Calculated properties

[PBEsol] KIrS2 (space group P-3m1): polycrystalline shear modulus in the Voigt-Reuss-Hill approximation = 41.55 GPa, Young's modulus (Voigt–Reuss–Hill average) = 105.8 GPa, C11 = 165.6 GPa, C12 = 58.87 GPa, C13 = 39.03 GPa
[PET-OMat-S (machine-learned potential)] Pd₆ScTi (space group P4/mmm, No. 123): polycrystalline shear modulus in the Voigt-Reuss-Hill approximation = 72.21 GPa, Young's modulus (Voigt–Reuss–Hill average) = 187.8 GPa, C11 = 218.3 GPa, C12 = 128.2 GPa, C13 = 124.6 GPa, C33 = 221.1 GPa
[SevenNet-l3i5 (machine-learned potential)] Ca3Ag4In2 (space group C2/m): polycrystalline shear modulus in the Voigt-Reuss-Hill approximation = 15.37 GPa, Young's modulus (Voigt–Reuss–Hill average) = 41.38 GPa, νH = 0.346, polycrystalline longitudinal elastic wave velocity vl = 3.359 km/s, speed of sound (shear waves, polycrystal) = 1.629 km/s, elastic Debye temperature θD = 186.7 K
[SevenNet-l3i5 (machine-learned potential)] BiO₆Pb₃ (space group R3̄, No. 148): polycrystalline shear modulus in the Voigt-Reuss-Hill approximation = 36.75 GPa, Young's modulus (Voigt–Reuss–Hill average) = 95.64 GPa, C11 = 149.3 GPa, C12 = 76.38 GPa, C13 = 49.07 GPa, C33 = 99.81 GPa
[LDA] CdF₃Na (space group R3c, No. 161): polycrystalline shear modulus in the Voigt-Reuss-Hill approximation = 18.57 GPa, Young's modulus (Voigt–Reuss–Hill average) = 51.08 GPa, C11 = 109.4 GPa, C12 = 70.67 GPa, C13 = 55.34 GPa
[SevenNet-l3i5 (machine-learned potential)] ordered Zn₀.₂Hg₀.₈S₀.₄Se₀.₆ (space group I4̄m2, No. 119): polycrystalline shear modulus in the Voigt-Reuss-Hill approximation = 14.33 GPa, Young's modulus (Voigt–Reuss–Hill average) = 39.08 GPa, C11 = 68.71 GPa, C12 = 30.60 GPa, C13 = 42.76 GPa, C33 = 61.19 GPa
[PET-MAD-S 1.6+D3(BJ) (machine-learned potential)] C₁₄H₄Cl₆N₄ (space group P1̄, No. 2): polycrystalline shear modulus in the Voigt-Reuss-Hill approximation = 6.52 GPa, Young's modulus (Voigt–Reuss–Hill average) = 16.36 GPa, νH = 0.255
[MACE-MPA-0 (machine-learned potential)] BaCe2O4 (space group Cmcm): polycrystalline shear modulus in the Voigt-Reuss-Hill approximation = 40.22 GPa, Young's modulus (Voigt–Reuss–Hill average) = 104.9 GPa, νH = 0.304, polycrystalline longitudinal elastic wave velocity vl = 4.681 km/s, speed of sound (shear waves, polycrystal) = 2.484 km/s, elastic Debye temperature θD = 318.2 K
[MACE-MPA-0 (machine-learned potential)] N₃NbTiV (space group P3m1, No. 156): polycrystalline shear modulus in the Voigt-Reuss-Hill approximation = 123.8 GPa, Young's modulus (Voigt–Reuss–Hill average) = 321.0 GPa, C11 = 428.9 GPa, C12 = 161.8 GPa, C13 = 212.9 GPa, C33 = 337.2 GPa
[SevenNet-0 (machine-learned potential)] Ba₃P₄Tl₂ (space group C2/c, No. 15): polycrystalline shear modulus in the Voigt-Reuss-Hill approximation = 11.09 GPa, Young's modulus (Voigt–Reuss–Hill average) = 29.34 GPa, νH = 0.323, polycrystalline longitudinal elastic wave velocity vl = 2.793 km/s, speed of sound (shear waves, polycrystal) = 1.428 km/s, elastic Debye temperature θD = 149.9 K
[PET-OMat-S (machine-learned potential)] Eu₂Pt₆Si (space group C2/m, No. 12): polycrystalline shear modulus in the Voigt-Reuss-Hill approximation = 47.22 GPa, Young's modulus (Voigt–Reuss–Hill average) = 127.3 GPa, νH = 0.348, polycrystalline longitudinal elastic wave velocity vl = 3.687 km/s, speed of sound (shear waves, polycrystal) = 1.779 km/s, elastic Debye temperature θD = 224.8 K
[PET-OMat-S (machine-learned potential)] Ba₃Ge₂Sn₂ (space group Immm, No. 71): polycrystalline shear modulus in the Voigt-Reuss-Hill approximation = 11.89 GPa, Young's modulus (Voigt–Reuss–Hill average) = 31.38 GPa, νH = 0.320, polycrystalline longitudinal elastic wave velocity vl = 2.896 km/s, speed of sound (shear waves, polycrystal) = 1.490 km/s, elastic Debye temperature θD = 151.6 K
[MACE-MPA-0 (machine-learned potential)] Li5AgCu (space group Imm2): polycrystalline shear modulus in the Voigt-Reuss-Hill approximation = 10.08 GPa, Young's modulus (Voigt–Reuss–Hill average) = 26.79 GPa, νH = 0.329, polycrystalline longitudinal elastic wave velocity vl = 3.623 km/s, speed of sound (shear waves, polycrystal) = 1.828 km/s, elastic Debye temperature θD = 241.1 K
[PET-OMat-S (machine-learned potential)] Ni₂PdPt₂Ru (space group I4mm, No. 107): polycrystalline shear modulus in the Voigt-Reuss-Hill approximation = 87.32 GPa, Young's modulus (Voigt–Reuss–Hill average) = 231.3 GPa, highest zone-center phonon frequency of the computed cell = 232.7 cm⁻¹, energy difference ΔE with respect to the I4̄m2 ordered configuration = 12.50 meV/atom, νH = 0.324, polycrystalline longitudinal elastic wave velocity vl = 4.823 km/s
[PET-OMat-S (machine-learned potential)] Mo2Rh3Co3 (space group Amm2): polycrystalline shear modulus in the Voigt-Reuss-Hill approximation = 121.0 GPa, Young's modulus (Voigt–Reuss–Hill average) = 309.9 GPa, νH = 0.281, polycrystalline longitudinal elastic wave velocity vl = 6.071 km/s, speed of sound (shear waves, polycrystal) = 3.350 km/s, elastic Debye temperature θD = 472.1 K
[PBEsol] FH₁₁Y₄ (space group Cm, No. 8): polycrystalline shear modulus in the Voigt-Reuss-Hill approximation = 56.09 GPa, Young's modulus (Voigt–Reuss–Hill average) = 139.3 GPa, νH = 0.241, polycrystalline longitudinal elastic wave velocity vl = 6.253 km/s, speed of sound (shear waves, polycrystal) = 3.650 km/s, elastic Debye temperature θD = 568.9 K
[PBEsol] As₂In₃P (space group P3̄m1, No. 164): polycrystalline shear modulus in the Voigt-Reuss-Hill approximation = 29.52 GPa, Young's modulus (Voigt–Reuss–Hill average) = 78.30 GPa, C11 = 114.7 GPa, C12 = 49.45 GPa, C13 = 62.16 GPa, C33 = 99.18 GPa
[MACE-MPA-0 (machine-learned potential)] AuMn₂RhSb₂ (space group P4̄m2, No. 115): polycrystalline shear modulus in the Voigt-Reuss-Hill approximation = 24.61 GPa, Young's modulus (Voigt–Reuss–Hill average) = 67.93 GPa, C11 = 130.2 GPa, C12 = 72.19 GPa, C13 = 81.92 GPa, C33 = 119.7 GPa
[r2SCAN] Ga₂MgN₄Sn (space group Pmm2, No. 25): polycrystalline shear modulus in the Voigt-Reuss-Hill approximation = 82.39 GPa, Young's modulus (Voigt–Reuss–Hill average) = 210.7 GPa, νH = 0.279, polycrystalline longitudinal elastic wave velocity vl = 6.961 km/s, speed of sound (shear waves, polycrystal) = 3.857 km/s
[rVV10] PbFBr (space group Cmcm): polycrystalline shear modulus in the Voigt-Reuss-Hill approximation = 9.38 GPa, Young's modulus (Voigt–Reuss–Hill average) = 24.76 GPa, νH = 0.319
[r2SCAN+D3(BJ)] C₅H₈Cl₈Ta₂O₅ (space group P2₁/c, No. 14): polycrystalline shear modulus in the Voigt-Reuss-Hill approximation = 4.77 GPa, Young's modulus (Voigt–Reuss–Hill average) = 12.40 GPa, νH = 0.300
[MACE-MPA-0 (machine-learned potential)] CaCd₃O₄ (space group Cmmm, No. 65): polycrystalline shear modulus in the Voigt-Reuss-Hill approximation = 44.68 GPa, Young's modulus (Voigt–Reuss–Hill average) = 118.5 GPa, νH = 0.326, polycrystalline longitudinal elastic wave velocity vl = 5.087 km/s, speed of sound (shear waves, polycrystal) = 2.583 km/s, elastic Debye temperature θD = 360.4 K
[PET-OMat-S (machine-learned potential)] Mn₇Pb (space group Fm3̄m, No. 225): polycrystalline shear modulus in the Voigt-Reuss-Hill approximation = 62.37 GPa, Young's modulus (Voigt–Reuss–Hill average) = 164.1 GPa, C11 = 192.4 GPa, C12 = 126.4 GPa, C44 = 95.33 GPa, νH = 0.316
[PBEsol] half-Heusler HfNiSn: polycrystalline shear modulus in the Voigt-Reuss-Hill approximation = 84.38 GPa, Young's modulus (Voigt–Reuss–Hill average) = 210.7 GPa, C11 = 264.1 GPa, C12 = 77.21 GPa, C44 = 78.84 GPa; vs experimental value: shear modulus 65.9 GPa (half-Heusler, isotropic polycrystal, printed as c44, RUS), Young's modulus 161.1 GPa (half-Heusler, polycrystal, hot-pressed, RUS)
[PET-OMat-S (machine-learned potential)] IrAg6 (space group I4/mmm): polycrystalline shear modulus in the Voigt-Reuss-Hill approximation = 29.72 GPa, Young's modulus (Voigt–Reuss–Hill average) = 81.68 GPa, C11 = 170.3 GPa, C12 = 74.29 GPa, C13 = 90.62 GPa, C33 = 127.5 GPa
[MACE-MPA-0 (machine-learned potential)] CeCuOP (space group R3̄m, No. 166): polycrystalline shear modulus in the Voigt-Reuss-Hill approximation = 59.55 GPa, Young's modulus (Voigt–Reuss–Hill average) = 152.8 GPa, C11 = 184.0 GPa, C12 = 70.57 GPa, C13 = 84.27 GPa, C33 = 217.5 GPa
[GAM] Al₂As₅In₄Sb (space group P3m1, No. 156): polycrystalline shear modulus in the Voigt-Reuss-Hill approximation = 26.02 GPa, Young's modulus (Voigt–Reuss–Hill average) = 64.80 GPa, C11 = 78.29 GPa, C12 = 28.35 GPa, C13 = 18.17 GPa, C33 = 95.83 GPa
[SevenNet-l3i5 (machine-learned potential)] Mo₅Ti (space group Cmmm, No. 65): polycrystalline shear modulus in the Voigt-Reuss-Hill approximation = 36.97 GPa, Young's modulus (Voigt–Reuss–Hill average) = 105.2 GPa, νH = 0.422, polycrystalline longitudinal elastic wave velocity vl = 5.464 km/s, speed of sound (shear waves, polycrystal) = 2.003 km/s, elastic Debye temperature θD = 269.6 K
[MACE-MPA-0 (machine-learned potential)] AlAsBa₂Sn (space group P2₁/m, No. 11): polycrystalline shear modulus in the Voigt-Reuss-Hill approximation = 12.84 GPa, Young's modulus (Voigt–Reuss–Hill average) = 32.73 GPa, νH = 0.275, polycrystalline longitudinal elastic wave velocity vl = 3.030 km/s, speed of sound (shear waves, polycrystal) = 1.688 km/s, elastic Debye temperature θD = 168.7 K
[PET-OMat-S (machine-learned potential)] CuV₁₁ (space group Immm, No. 71): polycrystalline shear modulus in the Voigt-Reuss-Hill approximation = 25.93 GPa, Young's modulus (Voigt–Reuss–Hill average) = 73.93 GPa, νH = 0.426, polycrystalline longitudinal elastic wave velocity vl = 5.564 km/s, speed of sound (shear waves, polycrystal) = 2.002 km/s, elastic Debye temperature θD = 285.4 K
[LDA] SrSnS3 (space group Cmcm): polycrystalline shear modulus in the Voigt-Reuss-Hill approximation = 27.16 GPa, Young's modulus (Voigt–Reuss–Hill average) = 71.46 GPa, νH = 0.316, polycrystalline longitudinal elastic wave velocity vl = 4.715 km/s, speed of sound (shear waves, polycrystal) = 2.447 km/s, elastic Debye temperature θD = 290.4 K
[PET-OMat-S (machine-learned potential)] Ca4NiCu3 (space group Pmm2): polycrystalline shear modulus in the Voigt-Reuss-Hill approximation = 20.87 GPa, Young's modulus (Voigt–Reuss–Hill average) = 53.11 GPa, νH = 0.273, polycrystalline longitudinal elastic wave velocity vl = 4.261 km/s, speed of sound (shear waves, polycrystal) = 2.382 km/s, elastic Debye temperature θD = 277.1 K